[r2SCAN+rVV10 on rescaled rev-vdW-DF2 geometries] single arsenic solute atom on a substitutional site 2.3 Å below the (10-11) surface of ruthenium (remark: the same calculation in rev-vdW-DF2 missed its lab check on pure metals): substitution energy of As for Ru (As referenced to gas-phase AsH3 minus 3/2 H2, Ru to solid Ru) = 0.39 eV, seg. energy (ref. like site at depth 4.4 Å, negative favors this site) = 0.25 eV
[r2SCAN+rVV10 on rescaled rev-vdW-DF2 geometries] substitutional Nb at the Co site 4.1 Å below the Al/Co-terminated CoAl(110) surface (remark: the same calculation in rev-vdW-DF2 missed its lab check on pure metals; the slab may have a lower magnetic state): E_f(Nb_Co) vs. solid Nb and FM bulk Co = 3.04 eV
[RPBE on rescaled rev-vdW-DF2 geometries] single zirconium solute atom on a substitutional site 3.7 Å below the (110) surface of copper (remark: the same calculation in rev-vdW-DF2 missed its lab check on pure metals): substitution energy of Zr for Cu relative to bulk Zr and bulk Cu = 0.43 eV
[rev-vdW-DF2] one S-for-Si substitution 0.4 Å deep in ZrSi2(021) with Si termination, unit-cell axes c < a < b (remark: this method missed its lab check on pure metals): ΔE for host + H2S(g) → host with S replacing one Si + H2(g) + Si(s) = -1.69 eV, seg. energy (ref. like site at depth 5.3 Å, negative favors this site) = -1.55 eV
[BEEF-vdW on rescaled rev-vdW-DF2 geometries] Ga_Si in TiSi(210) (Si/Ti-terminated, site depth 5.0 Å), in the b < c < a setting (remark: the same calculation in rev-vdW-DF2 missed its lab check on pure metals): substitution energy of Ga for Si (Ga referenced to gas-phase GaH3 minus 3/2 H2, Si to solid Si) = -0.65 eV
[rev-vdW-DF2] substitutional Sc at a top-layer Si site of Co/Si-terminated CoSi(100) (remark: this method missed its lab check on pure metals; the clean slab may be magnetic): substitution energy of Sc for Si relative to bulk Sc and bulk Si = -0.30 eV
[r²SCAN] Bi_W substitutional defect in amorphous Ni55W45, sample mean, one value per site (remark: not checked against measurements; a learned potential made the glass; only 1 site gave a value): ΔE_sub, reference: bulk Bi, bulk W = 2.11 eV
[rev-vdW-DF2] Pd-substituted tetragonal WSi2(112) (Si-terminated, one Si → Pd, site depth 0.5 Å) (remark: this method missed its lab check on pure metals): substitution energy of Pd for Si relative to bulk Pd and bulk Si = -0.34 eV, seg. energy (ref. like site at depth 4.4 Å, negative favors this site) = -2.27 eV
[r2SCAN+rVV10 on rescaled rev-vdW-DF2 geometries] substitutional Ir at the Ti site 1.1 Å below the Si/Ti-terminated Ti5Si3(0001) surface (remark: the same calculation in rev-vdW-DF2 missed its lab check on pure metals; the slab may have a lower magnetic state): substitution energy of Ir for Ti relative to bulk Ir and bulk Ti = -0.38 eV, seg. energy (ref. like site at depth 3.8 Å, negative favors this site) = -0.11 eV
[RPBE on r2SCAN geometries] La_Ta substitutional defect in amorphous Ru37Ta37N26, sample mean, one value per site (remark: not checked against measurements; a learned potential made the glass; only 2 sites gave a value): ΔE_sub, reference: bulk La, bulk Ta = 0.93 eV
[RPBE on rescaled rev-vdW-DF2 geometries] Ir in place of one Rh atom 1.2 Å below the Rh(110) surface (remark: the same calculation in rev-vdW-DF2 missed its lab check on pure metals): substitution energy of Ir for Rh relative to bulk Ir and bulk Rh = -0.11 eV, seg. energy (ref. like site at depth 5.2 Å, negative favors this site) = -0.05 eV
[RPBE on rescaled rev-vdW-DF2 geometries] one H atom replacing an Si atom in the topmost plane of the C54-TiSi2(131) surface terminated by both Si and Ti, axes a < b < c, H sits at the side of the vacancy, whose formation is included (remark: the same calculation in rev-vdW-DF2 missed its lab check on pure metals): substitution energy of H for Si, H from gaseous ½ H2, Si returned to solid Si = 0.40 eV, seg. energy (ref. like site at depth 4.6 Å, negative favors this site) = -1.80 eV